Simulation summary

| Formula | System | Theory | Remark | Thermochemical threshold Eth(0 K) [eV] |
|---|---|---|---|---|
| gas-phase dissociative electron attachment e⁻ + i-C3F7I → CF3CFICF2⁻ (as loosely held pieces) + F | parent molecule: heptafluoro-2-iodopropane | PBE0-D3(BJ)//ωB97X-D3(BJ) | not checked against measurements | 1.56 |
| the gas-phase dissociative ionization e⁻ + GeMe3F → GeMe3⁺ + F + 2 e⁻ | - | PBE0-D3(BJ)//ωB97X-D3(BJ) | not checked against measurements | 11.87 |